Calculated properties

hexagonal iron monotelluride by r²SCAN -> near-Fermi-level density of states (DOS, window half-width ≈ 0.2 eV) 0.877 states/eV per atom, average v_F 3.274 10⁵ m/s, spin polarization ratio near the Fermi energy -41.70 %, maximum site-projected spin moment 2.835 Bohr magnetons [observed: FeTe (P4/nmm): ordered moment 2.3 μB (for Fe, approximate)]
V5Al in Cmmm by optB88-vdW -> near-Fermi-level density of states (DOS, window half-width ≈ 0.2 eV) 1.025 states/eV per atom